Calculated properties

We ran rev-vdW-DF2 on the band of the antisymmetric Si-O stretch of O bonded to Mo and Si (one mode per cell) at the reacting site after the step O-H* + (O)2MoCl3* → (O)3MoCl2* + HCl (earlier: MoCl5 binds at O-H and loses Cl as HCl, then the grafted group loses Cl as HCl to another O-H) on amorphous SiO2 with 4.1 OH/nm² (cell area 1.5 nm²) (remark: one small patch, and a learned potential made the glass; the product may have lower forms) and found that its average interatomic distance in the bonds that stretch is 1.685 Å.
When vacant O site near the boundary between SiO2 and GaN(1-100) (layer: amorphous SiO2, distance from interface 1: 4.5 Å, bonded atoms: 2 Si) is calculated with TASK (remark: one site in one model; a metastable level in HSE06; the same calculation in HSE06 missed its lab check), the trap energy E_T − E_V for the +1/0 transition, with respect to the GaN valence band is 0.09 eV.
We ran RPBE//rev-vdW-DF2 on CH2CH2OH adsorbed on Ru(0001) precovered with 1.3 dmbd per nm² (1.59 nm² cell, dmbd: 2,3-dimethylbutadiene) (remark: the same calculation in rev-vdW-DF2 missed its lab check on clean surfaces) and found that its E_form (ref. CH4(g), H2O(g), H2(g)) is 2.72 eV.
When a Si dangling bond (backed by three Si, a centre of the Pb family) near the interface of interface model 3 of SiO2 on Si(001) (0.9 Å into the Si from interface 1, total charge 0, reaction: Si-H + HCl → Si-Cl + H2) is calculated with HSE06 + transition-state theory with a kT/h prefactor (remark: one path at one site in one model; not checked against measurements), the log₁₀ of the forward reaction rate (s⁻¹) including zero-point energy at 125 °C is 1.7, the log₁₀ of the forward reaction rate (s⁻¹) including zero-point energy at 400 °C is 6.5, the log10(k_reverse [s⁻¹]) at 125 °C, incl. ZPE is -8.0 and the log10(k_reverse [s⁻¹]) at 400 °C, incl. ZPE is 0.8.
We ran PBEsol + defect scattering theory on the rearranged defect that began as C on Pt's site in PtSi (Pnma) (remark: not checked against measurements; the crystal distorts easily, so it may depend on the cell; a host atom left its site as it relaxed) and found that its orientationally averaged specific residual resistivity (dilute limit) is 42.5 μΩ cm per at.%, its dilute-limit defect resistivity per at.% for current along a is 40.9 μΩ cm per at.%, its dilute-limit defect resistivity per at.% for current along b is 35.5 μΩ cm per at.% and its out-of-plane (c-axis) residual resistivity per at.%, dilute limit is 51.1 μΩ cm per at.%.
When solid Cr(C10H21O)3O (C10H21O has SMILES CC(C)(C)C(C)([O-])C(C)(C)C) (molecular crystal in the C2/c structure, primitive cell of 4 formula units) is calculated with rev-vdW-DF2, the volumetric mass density is 1.159 g cm⁻³ and the unique-axis lattice constant is 8.182 Å.
When the Cu(111)/wz-Zn0.67Mg0.33O(0001)/Cu(111) heterostructure under short-circuit conditions (single-domain film of 8 cation layers, minority cations ordered in zigzag chains, sharp interfaces, fcc Cu electrodes strained to the film lattice) is calculated with r²SCAN+rVV10 (remark: not checked against measurements; a band edge is near the Fermi level in r2SCAN+rVV10, so carriers may spill into the film), the out-of-plane zero-field polarization of the structure at the film center, relative to the layered hexagonal phase is 83.8 μC cm⁻² and the electric displacement field at the center of the film is 84.4 μC cm⁻².
We ran DFT-r2SCAN on a vacancy of O next to a vacancy of Zr in ZrSiO4 (I41/amd) (charge 0) and found that its average Bader charge of 2 O atoms 3.3 Å from the defect center (lower-valued of 2 types at that distance) is -1.48 e, its q_Bader(O) for one atom 3.3 Å from the defect center (higher of 2 distinct values at this distance) is -1.41 e, its Bader partial charge q on one silicon atom lying 3.3 Å from the defect center is 3.18 e, its O Bader charge (mean of 2 atoms, 3.4 Å from defect centre) is -1.48 e, its Bader partial charge q on one silicon atom lying 3.5 Å from the defect center is 3.16 e and its Bader partial charge q on one oxygen atom lying 3.5 Å from the defect center is -1.52 e.
We ran r²SCAN+rVV10 on AlN:In,Y (16.7 and 16.7 cat%, respectively), layered hexagonal structure with the layers fixed flat (fully relaxed Al32In8Y8N48 supercell, one special quasi-random structure) (remark: not checked against measurements) and found that its lattice parameter a is 3.473 Å and its unit-cell parameter c is 4.503 Å.
We ran PBEsol on HSE06 geometries on the (C_N + C_N) complex in orthorhombic disilicon dinitride oxide (Cmc21, #36) (charge 0, spin 1, about C1 symmetry, nucleus: Si with 1 O at 1.63 Å, 2 N at 1.72 to 1.73 Å and 1 C at 1.81 Å, 1.81 Å from the atom with the most spin) and found that its Voronoi atomic spin population ρ is 0.018 electrons.
When Al(C2H5)2F on the Al-terminated (10-11) surface of Ni2Al3 is calculated with detailed balance with unit sticking on r²SCAN+rVV10//rev-vdW-DF2 (remark: the same calculation in rev-vdW-DF2 missed its lab check on binding energies), the log10 k_des(200 °C) in s⁻¹ is -3.5, the log10 k_des(300 °C) in s⁻¹ is 0.2 and the log10 k_des(400 °C) in s⁻¹ is 2.7.
When the antipolar Pbca phase of HfO2 with Sr substituted on 6.25% of the cation sites and 3.12% of the O sites vacant for charge compensation (film constrained in plane to the (001) net of the polar phase, biaxially strained by -2%, own lowest-energy orientation, alloy modeled by one Hf30Sr2O62 SQS) is calculated with r²SCAN+rVV10 (remark: not checked against measurements), the pseudocubic lattice parameter, shortest axis is 4.921 Å, the intermediate pseudocubic lattice parameter is 5.153 Å and the largest pseudocubic lattice parameter is 5.250 Å.
We ran rev-vdW-DF2 on the H-transfer step from adsorbed CHCCHCCHO to the Rh(100) surface, CHCCHCCHO* → CHCCHCCO* + H* (remark: this method missed its lab check) and found that its E_a from the adsorbed reactant is 0.88 eV.
We ran RPBE//rev-vdW-DF2 on SiH2I adsorbed on Si-terminated tetragonal MoSi2(112) precovered with 2.4 (CH3)3CN per nm² (surface cell area 1.65 nm²) (remark: the same calculation in rev-vdW-DF2 missed its lab check on clean surfaces; the clean surface's cell may differ in width) and found that its adsorption energy relative to that on the clean surface (positive = destabilized) is 1.06 eV.
When a PKA on the As sublattice of cubic aluminum arsenide (F-43m, #216) (PKA bonded to 4 Al, 144-atom supercell, T = 0 K, recoil about 3° off [100] and 52° from the direction to a bonded neighbor, impact parameter 1.9 Å with the Al atom 4.3 Å ahead, single trajectory at a PKA energy of 13.1 eV) is calculated with r²SCAN molecular dynamics, the E_pot(t = 62.31 fs) − E_pot(perfect crystal) is 8.62 eV, the E_pot(t = 89.66 fs) − E_pot(perfect crystal) is 10.12 eV, the E_pot(t = 133.49 fs) − E_pot(perfect crystal) is 10.96 eV, the E_pot(t = 201.67 fs) − E_pot(perfect crystal) is 10.70 eV and the E_pot(t = 303.93 fs) − E_pot(perfect crystal) is 10.22 eV.
When a Ge vacancy near the interface of SiO2 on Si0.5Ge0.5(001) strained to Si (6.2 Å into the Si0.5Ge0.5 from interface 2, at a site bonded to 2 Ge + 2 Si) is calculated with DFT-HSE06 (remark: one site in one model; one charge is only metastable; not converged with the cell's size; this method missed its lab check), the vertical charge transition level above the Si0.5Ge0.5 VBM (charge +1 → 0) is -0.02 eV, the lattice relaxation energy following the vertical +1 → 0 transition is 0.29 eV and the mass-weighted displacement ΔQ between charge states +1 and 0 is 8.9 amu^½ Å.
When Be/Hf co-doped zinc-blende AlN (8.33% Be and 8.33% Hf, as fractions of cation sites) (fully relaxed Al40Be4Hf4N48 supercell, one special quasi-random structure) is calculated with DFT-PBEsol (remark: not checked against measurements), the lattice parameter a is 4.394 Å.
When the homogeneous gas-phase protolytic reaction between WO2Cl2 and HBr producing WO2BrCl and HCl is calculated with transition-state theory with Eckart tunneling on r²SCAN-D4//ωB97X-D3(BJ) (remark: the same calculation in ωB97M-V missed its lab check on rates), the common logarithm of the high-pressure limiting rate coefficient in cm³ molecule⁻¹ s⁻¹ at 100 °C is -19.3, the common logarithm of the high-pressure limiting rate coefficient in cm³ molecule⁻¹ s⁻¹ at 200 °C is -18.1, the common logarithm of the high-pressure limiting rate coefficient in cm³ molecule⁻¹ s⁻¹ at 300 °C is -17.2 and the common logarithm of the high-pressure limiting rate coefficient in cm³ molecule⁻¹ s⁻¹ at 400 °C is -16.6.
We ran r²SCAN on r²SCAN+rVV10 geometries on an F atom (bonded to Al of the surface; accepting an H bond from N) of reacted WF6 (split into F5H2NW (with NH2 from the slab, on N) and F (on Al)) on AlN(10-10) surface with every topmost Al capped by one NH2 and every topmost N by one H (areal coverage of 1.08 per square nanometer) (remark: other products may be lower) and found that its ground-state partial charge on F from Bader analysis is -0.86 e, its Bader charge on F in the core-hole state, including the charge of the hole is -0.02 e and its core-hole-induced increase in the adsorbate's Bader electron count (overestimates CT) is 0.17.
We ran r²SCAN+rVV10 on one S atom on free-standing monolayer 1H-WS2 with two S vacancies, one in each face and as close as they can be (remark: r2SCAN+rVV10 missed the one such barrier measured; bonds of the sheet break open; only between two bound sites, not for getting free; assumes that the spin changes freely; leaving the opening costs more; changing places with one of the sheet's atoms may be far easier) and found that its permeation barrier across the sheet relative to the landing site is 3.27 eV.
When C on Si's site next to N on C's site in 4H-SiC (P63mc) (4H polytype, charge 0, spin 1/2, on the hexagonal site of C and the quasi-cubic site of Si, about Cs symmetry, nucleus: Si with 4 C at 1.88 to 1.91 Å, 2.66 Å from the atom with the most spin) is calculated with DD-PBE0 on HSE06 geometries, the Voronoi atomic spin population ρ is 0.039 electrons.
We ran rev-vdW-DF2 on Al(C2H5)2(Cp)(ads) → Al(C2H5)2(ads) + Cp(ads) on RuAl(110) with Al/Ru termination (remark: this method missed its lab check; an adsorbate's ring lies on the surface, and has nearly left its metal) and found that its E_a from the adsorbed reactant is 0.22 eV.
When (211) cleavage of cubic barium fluoride (Fm-3m, #225) (C1 (fluorite) structure, split between adjacent atomic planes spaced 1.26 Å, Ba and F in the top layer of each half) is calculated with DFT-r2SCAN (remark: not checked against measurements; the clean faces are a reconstruction, which may need heat to form), the relaxed cleavage energy (sum over both faces, 1×1 cell) is 1.072 J/m².
When COOH adsorbed on the Mo(110) surface precovered with 7.1 × 10^14 CO/cm² (surface cell area 1.12 nm²) is calculated with RPBE//rev-vdW-DF2 (remark: the same calculation in rev-vdW-DF2 missed its lab check on clean surfaces), the E_form (ref. H2O(g), CH4(g), H2(g)) is 1.65 eV and the adsorption energy relative to that on the clean surface (positive = destabilized) is 0.11 eV.
We ran DFT-r2SCAN on Al diffusion along the Σ5 (310)[001] symmetric tilt grain boundary in fcc Ir (remark: this method missed its lab check) and found that its Al–V pair migration energy along [001] (Ir sites) is 1.51 eV, its Al–V pair migration energy along [1-30] (Ir sites) is 1.75 eV, its migration energy of the Al interstitial or interstitialcy along [001] is 1.94 eV and its migration energy of the Al interstitial or interstitialcy along [1-30] is 1.63 eV.
When the N_O defect in a-Ga-Zn-O (Ga/Zn = 1/1) (O site, d(O–Ga) = 1.85, 1.89 Å and d(O–Zn) = 2.12, 2.25 Å in the pristine structure) is calculated with HISS (remark: a learned potential made the glass; not checked against measurements, and a related check on crystals missed; one site in one model), the incorporation energy of ½N2 into the O vacancy (initial charge 0, final charge -1, Fermi energy at the CBM, negative if exothermic) is -1.12 eV and the incorporation energy of ½N2 into the O vacancy (initial charge +2, final charge -1, Fermi energy at the CBM, negative if exothermic) is -2.88 eV.
When the reaction GeH4(g) → GeH3* + H* (dissociative adsorption; GeH3 goes to the In atom and H to the As atom) at two bonded surface atoms (bare In and bare As) on InAs(110) clean surface (1.57 nm² surface cell) is calculated with HSE06-D3(BJ)//r²SCAN+rVV10 (remark: not checked against measurements), the adsorption energy of the reactant before it reacts (negative values mean binding) is -0.44 eV, the ΔE_rxn from the separated reactants to the product is -0.31 eV and the E_rxn at the most stable site found (product vs. separated reactants) is -0.67 eV.
We ran ωB97X-D3(BJ) on the transition state of the gas-phase abstraction Rh(MeCp)(chd) + CH3 → Rh(cyclo[C(CH2)CHCHCHCH])(chd) + CH4 (doublet path; chd: 1,3-cyclohexadiene) and found that its breaking C–H bond length is 1.28 Å, its C-H Mayer bond order (breaking bond) is 0.58, its length of the forming C–H bond is 1.42 Å and its Mayer's bond order for the nascent carbon-hydrogen bond is 0.48.
We ran HISS on a Si vacancy near the interface of Al2O3 on Si(001) (3.0 Å into the Si from interface 2, the lower (001) face of Si against Al2O3, at a site bonded to 4 Si) (remark: one site in one model; one charge is only metastable; a nearby site is lower; a lower state of another sort isn't counted; the same calculation in HSE06 missed its lab check) and found that its Fermi energy relative to the Si VBM at which charge states +2 and +1 are equally stable is -0.15 eV.
We ran rev-vdW-DF2 on an ordered monolayer of the thiol C12H23F3S (R-SH → RS* + ½ H2, R = 12,12,12-trifluorododecyl) on unmodified silver (111) (3.47 × 10¹⁴ molecules/cm², 1 per cell) (remark: without the metal adatoms that real thiolates bind) and found that its gauche defect count of the molecular tails is 0 per cell, its number of adsorbate–surface bonds averaged over the molecules is 2 per molecule and its mean molecule–substrate sulfur–silver bond distance is 2.51 Å.
When the (Al_C + N_C) complex in cubic carbon (Fd-3m, #227) (charge +1, spin 1/2, about Cs symmetry, nucleus: C with 4 C at 1.53 to 1.54 Å, 2.37 Å from the atom with the most spin, mean of 2 alike) is calculated with DD-PBE0 on HSE06 geometries (remark: probably depends on the cell's size), the carbon-13 contact hyperfine coupling is 6.65 MHz, the ¹³C anisotropic hyperfine parameter b (A∥ = a + 2b) is 3.86 MHz and the Voronoi atomic spin population ρ is 0.025 electrons.
We ran DD-r²SCAN + one-dimensional multiphonon theory with HSE06 coupling on Ge_Mg in rock-salt magnesium oxide (net spin moment: 0 μB for charge +2, 1 μB for charge +1) (remark: one charge is never the lowest (negative U); from an extrapolated curve; near or past the s-wave limit, so it only shows fast capture; such values missed their lab check badly, and real capture can be far faster) and found that its σ_n (direct multiphonon, 300 K, q = +2) is 3.4e-12 cm².